DFT results

1. HfO₂ (space group Pca2₁, No. 29), Sr_{Hf}-Hᵢ, charge 0, spin 1/2, about C1 symmetry, nucleus: Hf with 7 O at 2.01 to 2.27 Å, 3.99 Å from the atom with the most spin: DD-PBE0 on HSE06 geometries (remark: this charge is never the stable one; the electron may be partly the host's own) ∫(ρ↑ − ρ↓) dV over the atom's Voronoi cell 0.009 electrons
2. alpha-Al₂O₃, F_{O}-N_{O}, charge +1, spin 1/2, about C1 symmetry, nucleus: F with 3 Al at 1.89 to 2.16 Å, part of the defect, 2.66 Å from the atom with the most spin: r2SCAN on HSE06 geometries ∫(ρ↑ − ρ↓) dV over the atom's Voronoi cell -0.001 electrons
3. zinc-blende GaAs (space group F4̄3m, No. 216), As_{Ga}-Be_{Ga}, charge 0, spin 1/2, about Cs symmetry, nucleus: Ga with 4 As at 2.45 to 2.46 Å, 10.14 Å from the atom with the most spin: hybrid DFT (HSE06) ∫(ρ↑ − ρ↓) dV over the atom's Voronoi cell 0.010 electrons, s-orbital spin population in the atom's PAW sphere 0.004 electrons, local p-channel spin population (PAW-sphere projection) 0.005 electrons
4. diamond cubic Si, S_{Si}-Fᵢ, charge 0, spin 1/2, about Cs symmetry, nucleus: Si with 1 F at 1.62 Å and 3 Si at 2.32 to 2.33 Å, 4.42 Å from the atom with the most spin: hybrid DFT (HSE06) (remark: probably depends on the cell's size; sensitive to the k-mesh) ∫(ρ↑ − ρ↓) dV over the atom's Voronoi cell 0.020 electrons, s-orbital spin population in the atom's PAW sphere 0.002 electrons, local p-channel spin population (PAW-sphere projection) 0.003 electrons, atomic d spin population ρd (PAW sphere) 0.001 electrons